With PBEsol on r²SCAN+rVV10 geometries, we obtain for BaTiO3 in its perovskite form (P4mm phase, (001) film, biaxial strain of -2%, a ≤ b in pseudocubic notation) (remark: not checked against measurements) a ⟨Z*_aa⟩ of Ba of 2.75 e, a mean barium dynamical effective charge along the b axis of 2.75 e, a mean barium Born dynamical charge along c of 2.89 e, a ⟨Z*_aa⟩ of Ti of 6.97 e, a mean titanium dynamical effective charge along the b axis of 6.97 e and a mean titanium Born dynamical charge along c of 5.17 e.